DFT results

Crystal & Space group & Case & Theory & Remark & Result \\
\hline
bixbyite In2O3 & Ia-3 & Hf on In's site next to interstitial O, charge -1, C1 symmetry & PBEsol at r2SCAN's lattice & - & bond length O-Hf (at the defect, 80-site cell, one k-point) 2.012 Å \\
amorphous HfO2 with 6.7 OH per nm² & - & surface O atom (bonded to Hf, and to Al of the adsorbate; 0.1 Å below the adsorbate-free surface's top heavy atom) beside the adsorbed product of the step O-H* + AlMe2(OiPr) → O-AlMe(OiPr)* + CH4, coverage 0.84 per nm² & r2SCAN+rVV10 & one small patch, and a learned potential made the glass; the product may have lower forms & bond length O-Hf 1.94 Å; bond length O-Al (to the adsorbate) 1.73 Å \\